Crystal  Symmetry  System  Method  Remark  Result
Mg6VFeO8  P4/mmm  neutral O vacancy (next to 2 Fe and 4 Mg), 32-atom cell  v2-sregTM  -  DOS within ~0.4 eV of E$_F$ 0.221 states/eV per atom; spin polarization near the Fermi level 26.87 %; net magnetic moment of the simulation cell (spin only) 11.97 μB; largest atomic spin magnetic moment 3.137 μB
AlTi$_2$C MAX phase  P6$_3$/mmc, hexagonal  substitutional Sc on the Ti site (ScTi), 25% Sc-doped  HSE06  -  DOS within ~0.4 eV of E$_F$ 0.344 states/eV per atom
TaW3S4Se4  Cm  -  GFN1-xTB (tight binding)  -  DOS within ~0.4 eV of E$_F$ 0.355 states/eV per atom
AlFeRuMn  R3m, rhombohedral  neutral missing Fe atom (VFe), supercell of 32 atoms  BLYP  doubtful: the average over energy may be far from the value at the Fermi level itself, and can even change the other way  DOS within ~0.4 eV of E$_F$ 0.750 states/eV per atom
SnV$_3$  P4/mmm, tetragonal  neutral vanadium on the Sn site, supercell of 32 atoms  OFR2  -  DOS within ~0.4 eV of E$_F$ 0.987 states/eV per atom
SnNb$_3$S$_6$  P6$_3$22, hexagonal  -  HSE06  -  DOS within ~0.4 eV of E$_F$ 0.255 states/eV per atom
PdGeTe  P2$_1$3, cubic  neutral Pd on the Te site (PdTe), supercell of 24 atoms  HSE06  -  DOS within ~0.4 eV of E$_F$ 0.308 states/eV per atom
In$_6$AuSr$_2$  P-3m1, trigonal  substitutional Sn on the In site (SnIn), 1 of 36 replaced  r2SCAN  -  DOS within ~0.4 eV of E$_F$ 0.468 states/eV per atom
AlB$_3$P$_2$As$_2$  P3m1, trigonal  substitutional S on the P site (SP) (site 1 of 2), 1 of 8 replaced  r2SCAN  -  DOS within ~0.4 eV of E$_F$ 0.140 states/eV per atom
Hf3ZrO  P1  neutral Zr vacancy (12-fold site), 30-atom cell  HSE06  -  DOS within ~0.4 eV of E$_F$ 0.408 states/eV per atom
Rh$_5$Mn  P4/mmm, tetragonal  neutral missing Mn atom (VMn), supercell of 48 atoms  r2SCAN  -  DOS within ~0.4 eV of E$_F$ 1.179 states/eV per atom; spin polarization near the Fermi level 1.70 %; net magnetic moment of the simulation cell (spin only) 2.379 μB; largest atomic spin magnetic moment 3.739 μB
Hf$_2$Ge  I4/mcm, tetragonal  substitutional Zr on the Hf site (ZrHf), 1 of 16 replaced  r2SCAN  -  DOS within ~0.4 eV of E$_F$ 0.392 states/eV per atom
WMoIr3Co3  P-6m2  Pd substituting for Co, 1 in 9  r2SCAN  -  DOS within ~0.4 eV of E$_F$ 0.550 states/eV per atom; spin polarization near the Fermi level -0.71 %; net magnetic moment of the simulation cell (spin only) 10.55 μB; largest atomic spin magnetic moment 1.603 μB
AuNb$_2$C  R-3m, rhombohedral  neutral interstitial Nb ($\mathrm{Nb_{i}}$), supercell of 28 atoms  WC  -  DOS within ~0.4 eV of E$_F$ 0.510 states/eV per atom
NiCo$_2$Ru  P3m1, trigonal  -  r2SCAN  -  DOS within ~0.4 eV of E$_F$ 1.035 states/eV per atom; spin polarization near the Fermi level -30.95 %; largest atomic spin magnetic moment 1.975 μB
NpY$_3$Sb$_4$  Pm-3m, cubic  -  LDA  -  DOS within ~0.4 eV of E$_F$ 1.160 states/eV per atom; spin polarization near the Fermi level 85.51 %; largest atomic spin magnetic moment 3.688 μB
alpha′-InAg$_3$  -  substitutional Lu on the Ag site (LuAg), 1 of 24 replaced  r2SCAN  doubtful  DOS within ~0.4 eV of E$_F$ 0.319 states/eV per atom
Mo$_3$S$_3$Br  R-3, rhombohedral  neutral Br on the Mo site (BrMo), supercell of 28 atoms  MS0  -  DOS within ~0.4 eV of E$_F$ 0.416 states/eV per atom
Ti$_5$ZrC$_6$  C2/m, monoclinic  neutral missing Ti atom (VTi) (site 2 of 3), supercell of 36 atoms  PBEsol  -  DOS within ~0.4 eV of E$_F$ 0.253 states/eV per atom
L12 Pt3In  Pm-3m  Ge substituting for In, 1 in 8  LDA  -  DOS within ~0.4 eV of E$_F$ 0.676 states/eV per atom
AlWNbC  P-3m1, trigonal  neutral missing C atom (VC) (next to 6 W), supercell of 32 atoms  MS1  -  DOS within ~0.4 eV of E$_F$ 0.353 states/eV per atom
L12 TiPt3  Pm-3m  -  BEEF-vdW  -  DOS within ~0.4 eV of E$_F$ 0.820 states/eV per atom
ScHf2ZrN4  P2/m  -  r2SCAN+D3(BJ)-ATM  -  DOS within ~0.4 eV of E$_F$ 0.279 states/eV per atom
ordered Zr$_{0.5}$Ti$_{0.5}$V$_2$N  Imma, orthorhombic  -  r2SCAN  -  DOS within ~0.4 eV of E$_F$ 0.795 states/eV per atom; ΔE$_{mix}$ vs. P4/nmm TiV$_2$N and P4/nmm ZrV$_2$N 30.04 meV atom⁻¹
Mo$_4$TaCN$_4$  P3m1, trigonal  neutral missing Mo atom (VMo) (site 4 of 4), supercell of 40 atoms  vdW-DF3-opt2  -  DOS within ~0.4 eV of E$_F$ 0.437 states/eV per atom
FeMn$_2$Sr$_3$O$_9$  P3m1, trigonal  neutral missing Mn atom (VMn) (site 1 of 2), supercell of 45 atoms  HSE06  -  DOS within ~0.4 eV of E$_F$ 0.233 states/eV per atom; spin polarization near the Fermi level -48.18 %; net magnetic moment of the simulation cell (spin only) 6.999 μB; largest atomic spin magnetic moment 2.684 μB
AlZnCa  C2/m, monoclinic  -  HSE06  -  DOS within ~0.4 eV of E$_F$ 0.401 states/eV per atom
Ni$_3$Fe$_4$  P-1, triclinic  neutral missing Fe atom (VFe) (site 1 of 5), supercell of 28 atoms  PBEsol  -  DOS within ~0.4 eV of E$_F$ 0.968 states/eV per atom; spin polarization near the Fermi level -26.66 %; net magnetic moment of the simulation cell (spin only) 45.25 μB; largest atomic spin magnetic moment 2.626 μB
SrZnBi2  I4/mmm  neutral C interstitial, 32-atom cell  HSE03  -  DOS within ~0.4 eV of E$_F$ 0.205 states/eV per atom
Hf2Ta3WSn2  Pm  -  PBEsol  -  DOS within ~0.4 eV of E$_F$ 0.706 states/eV per atom; ΔE$_{mix}$ vs. P21/m HfW$_2$Sn and P21/m HfTa$_2$Sn -28.65 meV atom⁻¹
SrMoF6  Fm-3m  -  r2SCAN  -  DOS within ~0.4 eV of E$_F$ 0.519 states/eV per atom; spin polarization near the Fermi level 100 %; largest atomic spin magnetic moment 1.301 μB
ordered Ba$_{1.5}$Ca$_{1.5}$Mg  C2/m, monoclinic  -  HSE06  -  DOS within ~0.4 eV of E$_F$ 0.905 states/eV per atom